{"formula": "KNaS2O5", "sg": "P21/m", "xc": "BLYP", "remark": "doubtful: it includes the strain energy of another functional's geometry", "energy of mixing ΔE_mix (reference states: K2S2O5 and Na2S2O5, both in space group P21/m) [meV atom⁻¹]": 7.097}